Simulation summary

transition-state theory on rev-vdW-DF2//r²SCAN+rVV10 predicts that the reaction Y(MeCp)3 → C18H20Y* + H* (by C-H scission, on the surface's metal atoms; Y(MeCp)3 = tris(methylcyclopentadienyl)yttrium) at a full inhibitor layer of aniline (bound by aniline → C6H6N* + ½ H2; 4.5 per nm²), less one molecule per cell, on bare TiN(100) (1.78 nm² cell, gas at 10 Pa) (remark: not checked against measurements; a higher saddle may lie on the way; no saddle was found; the products lie above the transition state; with estimated vibrations) has a log10 of the fraction of impinging molecules that react at 250 °C of -15.4. r²SCAN+rVV10 gives the reaction [C5H7O2]* + HfCpCl3 → Cl* + [C5H7O2]Hf(C5H5)Cl2* (HfCpCl3 = trichloro(cyclopentadienyl)hafnium) at a full inhibitor layer of acetylacetone (enol) (bound by Hacac + OH* → C5H7O2* + H2O; 3.3 per nm²), less one molecule per cell, on amorphous HfO$_2$ surface bearing 6.7 OH groups per nm² (1.19 nm² surface unit cell) (remark: an unconfirmed saddle; one patch of a glass that a learned potential made) a d$_{short}$(Hf-O) of the reacting pairs at the TS of 2.82 Å, a TS Hf···O distance, longer reacting contact of 2.90 Å, a d$_{short}$(Cl-Hf) of the reacting pairs at the TS of 2.36 Å and a TS Cl···Hf distance, longer reacting contact of 3.97 Å.